First-principles data

SnHg3Mg4S6Te2 (I4mm) by PET-OMat-S (machine-learned potential) -> energy of formation -0.63 eV per atom
Ag2HgGeSe3Te (Cm) by r2SCAN -> energy of formation -0.21 eV per atom
Ca4MgAg (P4/mmm) by r2SCAN -> energy of formation -0.11 eV per atom
Ir3Rh3Al8 (Pm) by LDA (remark: doubtful: it includes the strain energy of another functional's geometry) -> energy of formation -0.88 eV per atom
BaCuAgO2 (C2/c) by PBEsol+D3(BJ) -> energy of formation -1.33 eV per atom
khatyrkite (Al2Cu) by PBEsol -> energy of formation -0.18 eV per atom [measured: formation enthalpy = -40.2 kJ/mol (θ)]
Sn2Ge2RuP4 (P1) by HSE06 -> energy of formation -0.22 eV per atom
NbV2S6 (P-31m) by TM (remark: doubtful: it includes the strain energy of another functional's geometry) -> energy of formation -1.01 eV per atom
thiospinel NiRh2S4 by r2SCAN -> energy of formation -0.60 eV per atom
As4O2Se3S (Cm) by SOGGA (remark: doubtful: it includes the strain energy of another functional's geometry) -> energy of formation -0.41 eV per atom
ordered Cs1.5K1.5H2F (C2) by r2SCAN+D3(BJ)-ATM+SOC -> energy of formation -1.15 eV per atom
Sr2ZnGa2 (C2/m) by r2SCAN -> energy of formation -0.43 eV per atom
Ti4IrRh (P4/mmm) by PET-OMat-S (machine-learned potential) -> energy of formation -0.66 eV per atom
VMoIr6 (P-6m2) by r2SCAN -> energy of formation -0.46 eV per atom
NaAgIn2Te4 (I-42m) by r2SCAN -> energy of formation -0.53 eV per atom
TiIrSi (P-62m) by r2SCAN -> energy of formation -1.05 eV per atom
YRu4Sn6 (I-42m) by BEEF-vdW (remark: doubtful: it includes the strain energy of another functional's geometry) -> energy of formation -0.26 eV per atom
HgAl2Ga2Sb4Te (Pm) by HSE06 -> energy of formation -0.26 eV per atom
Ba2LaRh (P4/nmm) by LDA (remark: doubtful: it includes the strain energy of another functional's geometry) -> energy of formation -0.26 eV per atom
K2AuI2Br3 (P1) by PBEsol -> energy of formation -1.04 eV per atom
In5CPN3 (Cm) by vdW-DF-cx (remark: doubtful: it includes the strain energy of another functional's geometry) -> energy of formation 0.40 eV per atom
Ti2TaMo6 (C2/m) by r2SCAN -> energy of formation -0.08 eV per atom
Pb4Sn4Se2TeS5 (Immm) by PBEsol -> energy of formation -0.46 eV per atom
CrTe3Se8 (P-3m1) by r2SCAN+rVV10 (remark: doubtful: it includes the strain energy of another functional's geometry) -> energy of formation -0.15 eV per atom